rutile GeO2 [P42/mnm] / PBE / ΔE (vs. P3221 phase) -36.52 meV/atom